Task: estimate the r²SCAN-D4//ωB97X-D3(BJ) result for gas-phase negative ion formation via e⁻ + TaOBr → TaBr⁻ + O (remark: not checked against measurements; a ground state's spin is unsure).
Answer: 0 K thermochemical threshold energy 7.04 eV

Q: What does CCSD(T)//ωB97X-D3(BJ) give for the gas-phase dissociative ionization e⁻ + Sb(OMe)2 → Sb(OMe) + OCH3⁺ (rearranged) + 2 e⁻ (remark: not checked against measurements)?
A: The 0 K thermochemical threshold energy is 10.04 eV.

Q: What does CCSD(T)//ωB97X-D3(BJ) give for the gas-phase DEA channel SiCl2(C2H4) + e⁻ → SiCl2⁻ + C2H4 (remark: not checked against measurements)?
A: The 0 K thermochemical threshold energy is -0.23 eV.

Task: estimate the r²SCAN-D4//ωB97X-D3(BJ) result for the dissociative (e,2e) ionization of gas-phase SiCl2(OH) to OH⁺ and neutral SiCl2 (remark: not checked against measurements).
Answer: 0 K thermochemical threshold energy 16.74 eV

Q: What does CCSD(T)//ωB97X-D3(BJ) give for dissociative electron capture by gaseous CFCl2 to give CCl2 + F⁻ (remark: not checked against measurements)?
A: The 0 K thermochemical threshold energy is 0.73 eV.

Task: estimate the r²SCAN-D4//ωB97X-D3(BJ) result for the gas-phase dissociative electron attachment e⁻ + SF2 → SF + F⁻ (remark: not checked against measurements).
Answer: 0 K thermochemical threshold energy 0.52 eV

Task: estimate the B2GP-PLYP-D3(BJ)//ωB97X-D3(BJ) result for gas-phase negative ion formation via e⁻ + SiHBr → SiH⁻ + Br (remark: not checked against measurements).
Answer: 0 K thermochemical threshold energy 2.55 eV

Q: What does CCSD(T)//ωB97X-D3(BJ) give for the gas-phase dissociative electron attachment e⁻ + CuCl(CNMe) → CuCl + CNMe⁻ (as loosely held pieces) (CNMe: methyl isocyanide) (remark: not checked against measurements)?
A: The 0 K thermochemical threshold energy is 2.60 eV.

Task: estimate the ωB97M-V//ωB97X-D3(BJ) result for the electron-induced dipolar dissociation of gaseous PtBr2(CO)2 into Br⁻ and PtBr(CO)2⁺ (remark: not checked against measurements).
Answer: 0 K thermochemical threshold energy 7.88 eV

Q: What does ωB97M-V//ωB97X-D3(BJ) give for the gas-phase dissociative ionization e⁻ + SnF(OH)2 → Sn(OH)2 + F⁺ + 2 e⁻ (remark: not checked against measurements)?
A: The 0 K thermochemical threshold energy is 20.31 eV.

Task: estimate the PBE0-D3(BJ)//ωB97X-D3(BJ) result for the gas-phase dissociative electron attachment e⁻ + Sn(iPr)(NMe2) → Sn(NMe2) + iPr⁻ (remark: not checked against measurements).
Answer: 0 K thermochemical threshold energy 2.36 eV

Q: What does r²SCAN-D4//ωB97X-D3(BJ) give for the gas-phase dissociative electron attachment e⁻ + ZnMeBr → ZnMe⁻ + Br (remark: not checked against measurements)?
A: The 0 K thermochemical threshold energy is 3.40 eV.

Q: What does r²SCAN-D4//ωB97X-D3(BJ) give for the gas-phase dissociative ionization e⁻ + TaCl3(OMe) → TaCl3 + OCH3⁺ (rearranged) + 2 e⁻ (remark: not checked against measurements; a ground state's spin is unsure)?
A: The 0 K thermochemical threshold energy is 11.86 eV.

Task: estimate the B2GP-PLYP-D3(BJ)//ωB97X-D3(BJ) result for gas-phase negative ion formation via e⁻ + InCl2(NiPr2) → InCl(NiPr2)⁻ + Cl (remark: not checked against measurements).
Answer: 0 K thermochemical threshold energy 1.22 eV

Task: estimate the ωB97M-V//ωB97X-D3(BJ) result for dissociative electron capture by gaseous NbCl5(PH3) to give NbCl4(PH3) + Cl⁻ (remark: not checked against measurements).
Answer: 0 K thermochemical threshold energy -0.83 eV

Task: estimate the B2GP-PLYP-D3(BJ)//ωB97X-D3(BJ) result for ion-pair production in the gas phase (e + NbF5(OH2) → H2O⁺ + NbF5⁻ + e) (remark: not checked against measurements).
Answer: 0 K thermochemical threshold energy 11.43 eV